First-principles data

Formula & Symmetry & System & Theory & Remark & Result \\
\hline
U2N2Te & P-3m1 & neutral U vacancy, 30-atom cell, from the pure elements & r2SCAN meta-GGA & doubtful: it includes the strain energy of another functional's geometry & formation enthalpy 4.50 eV \\
ordered Mg$_{0.2}$Cd$_{0.8}$O & I4/m, tetragonal & - & MACE-MPA-0 (machine-learned potential) & - & lowest zone-center optical phonon frequency (negative if imaginary) 81.31 1/cm \\
(110)-oriented cubic Rb$_{3}$Bi surface & Fm$\bar{3}$m, cubic & 6.3 Å thin film & HISS+SOC & - & ionization potential (IP) 2.15 eV \\
stannous oxalate & C2/c, monoclinic & B dopant on a C site (B$_{\mathrm{C}}$), 1 out of 12 & r²SCAN+rVV10 & doubtful & substitution energy E$_{sub}$ -0.80 eV \\
Ru3Pd2Ni3Ge8 & Pm & neutral Ru interstitial, 32-atom cell, from the pure elements & DFT (PBEsol) & - & formation enthalpy 2.80 eV \\
(010)-oriented Al$_{2}$Ge$_{2}$O$_{7}$ surface & P2$_{1}$/c, monoclinic & 9.6 Å thin film & DFT-LDA & doubtful: it includes the strain energy of another functional's geometry & surface energy σ 1.26 J/m² \\
Cs$_{2}$MoOBr$_{5}$ & I4mm, tetragonal & - & r2SCAN meta-GGA & - & total magnetic moment per atom 0.11 Bohr magnetons per atom \\
WInO4 & Cmmm & (010) surface, 7.0 Å film & SevenNet-0 (machine-learned potential) & - & surface energy σ 0.41 J/m² \\
CdPSe2S & C2/m & - & rVV10 & - & compression modulus 30 GPa \\
Zr2N & P-3m1 & - & DFT (PBEsol) & - & density of states within about 0.4 eV of the Fermi energy 0.802 states/eV per atom \\
Sc$_{4}$RuCu$_{2}$Ga & R$\bar{3}$m, rhombohedral & - & DFT (PBEsol) & - & density of states within about 0.4 eV of the Fermi energy 0.606 states/eV per atom \\
(110)-oriented Mg$_{3}$Gd surface & Fm$\bar{3}$m, cubic & 7.7 Å thin film & PBEsol+U & not the ground state & spin polarisation near the Fermi level -2.37 %; maximum spin magnetic moment on a single atom 7.111 Bohr magnetons \\
TiPtS$_{3}$Se & Cm, monoclinic & - & r²SCAN+rVV10 & - & calculated largest eigenvalue gap in the neighborhood of the Fermi level 0.548 eV; calculated electronic gap between occupied and empty levels 0.548 eV \\
Pb7STe6 & C2/m & - & DD-RSH-CAM+SOC & - & calculated electronic gap between occupied and empty levels 0.097 eV \\
La$_{3}$Zn$_{2}$Ga & Cmmm, orthorhombic & neutral La on the Zn site (La$_{\mathrm{Zn}}$), 24 atoms per supercell & HSE06 hybrid DFT & - & density of states within about 0.4 eV of the Fermi energy 0.729 states/eV per atom \\
In2Po5 & C2/m & - & HSE06+D3 & - & calculated E$_{g}$ 0.75 eV \\